First-principles data

## bare W(110) versus amorphous SiO2 with 4.1 OH per nm², initial uptake of HfCl4 after the inhibitor benzotriazole (100 Pa; a layer with a one-molecule gap in each cell wherever it stays), precursor at 10 Pa
transition-state theory on optB88-vdW//r2SCAN+rVV10 (no better than guessing on published processes) results
remark: r2SCAN+rVV10 missed its lab check on sticking probabilities; first steps on ideal surfaces, not a film's selectivity; one patch of a glass that a learned potential made; the limits are for a further step that takes 1 s or no time; the slab has a lower form; this approach missed its lab check on selectivity; uptake on SiO2 may be too low; uptake on W(110) may be too high
lower limit of log10 of the uptake-rate ratio W(110)/SiO2 at 250 °C: 0.0
upper limit of log10(R_W(110)/R_SiO2) for uptake at 250 °C: 2.2